Q: What does DFT (r2SCAN) give for a Ga atom (neighbours O at 1.84, 1.85 and 1.86 Å; H at 1.59 Å; nearest metal Zn at 2.88 Å; 1.59 Å from the defect) at an O vacancy holding one H (charge -1; as H on metal; the missing O was bonded to 1 In and 2 Ga; nearest metals Ga at 1.6 Å, Ga at 1.8 Å, In at 2.3 Å, Zn at 3.2 Å and Zn at 3.2 Å) in low-density amorphous InGaZnO4 (4.75 g/cm³) (remark: not checked against measurements; a learned potential made the glass; metals trap two of the electrons, and in HSE06 such forms are almost never as stable as charge +1; without the cell's charged background, about 0.2 eV higher per unit of positive charge; with the core hole its sign may differ)?
A: The initial-state ΔBE(Ga 1s) vs. the Ga mean in the defect-free film is -0.03 eV and the initial-state Ga 1s core-level shift (CLS) from the same atom's binding energy in the pristine structure is -0.09 eV.

Task: estimate the PBEsol ΔSCF on r²SCAN+rVV10 geometries result for a Si atom (in Cl2HOSi; bonded to O and 2 Cl, and to O of the surface) of the adsorbed product of the step O-SiCl3* + H2O → O-SiCl2(OH)* + HCl (earlier: SiCl4 binds at O-H and loses Cl as HCl) on a-SiO2 functionalized with OH at 4.1 groups/nm² (surface concentration Γ = 0.69 nm⁻²) (remark: not checked against measurements; one small patch, and a learned potential made the glass; the surface is metastable, as it has a lower form; the product may have lower forms).
Answer: Si 2p3/2 chemical shift referenced to the silicon atom bonded to 4 Cl in the free SiCl4 molecule -1.15 eV